Experiment gives unstrained SiC (3C, F-43m) a smallest direct gap of 6.0 eV (298 K). GW (G₀W₀@PBE) gives 3C-SiC in F-43m (+1% biaxial strain in the (111) plane) a theoretical direct band gap of 5.461 eV.

r2SCAN gives Zr3TiS8 in Pmm2 a theoretical direct band gap of 1.459 eV.